According to PET-OMat-S (machine-learned potential), Nb2Si25C27 (space group Imm2) (close pair) has an interaction energy of the pair (negative for attraction) of -0.033 eV.
At the HSE06 level, a Co-on-Ga substitution (site 1 of 2) in hexagonal Ga2S3 (space group P61) (1 in 12) shows a lattice constant a of 6.509 Å, a lattice constant c of 18.11 Å, a mean distance from the doped site to its 4 nearest neighbours of 2.334 Å and a change in volume per atom of -0.582 %.
At the r2SCAN level, a (100)-oriented AlMg3Zn surface (space group C2/m) (10.4 Å film) shows a surface energy of 0.68 J/m2.
At the PBEsol level, a Ta-on-Mg substitution in B8 MgTe (1 in 36) shows a substitution energy of 3.08 eV.
At the PET-OMat-S (machine-learned potential) level, Rh8Ta (space group I4/mmm) shows a lowest optical phonon at the zone centre (negative if imaginary) of 118.3 cm⁻¹.
At the PBEsol level, a (11-20)-oriented CaIn2LaRh4 surface (space group P-6m2) (11.3 Å film) shows a surface energy of 1.19 J/m2.
According to r²SCAN+D3(BJ)-ATM, Cu4Ge2SeS5 (space group P1) has a volume of 18.5 Å³/atom.
According to PBEsol, Mn2FePdNi2 (space group P4mm) has a transverse speed of sound in a polycrystal of 2.803 km/s and an elastic Debye temperature of 405.3 K.
According to HSE06, a (100)-oriented Co3Ga surface (space group I4/mmm) (3.6 Å film) has a density of states within about 0.2 eV of the Fermi level of 0.221 states/eV per atom, a spin polarisation near the Fermi level of 42.14 % and a largest spin moment on one atom of 2.295 μB.
At the HSE06 level, the (100) surface of Ni6SnSe2 (space group I4mm) (7.3 Å film) shows a work function of 4.65 eV.
According to r2SCAN, a Mn-on-Ni substitution (site 3 of 3) in Ni7W (space group P-6m2) (1 in 21) (remark: doubtful: the cells may be in different spin or electronic states, so their differences needn't come from the stated change) has a change in volume per atom of 1.398 %.
At the PBEsol level, the (110) surface of Ti3VFe4 (space group P4/mmm) (10.2 Å film) shows a density of states within about 0.2 eV of the Fermi level of 0.744 states/eV per atom and a largest spin moment on one atom of 0.000 μB.